Computed values

NaCuHgGeS$_4$ (C2, monoclinic)
functional: DFT (PBEsol)
ΔE$_{mix}$ vs. I-42m Na$_2$HgGeS$_4$ and I-42m Cu$_2$HgGeS$_4$: 18.20 meV/atom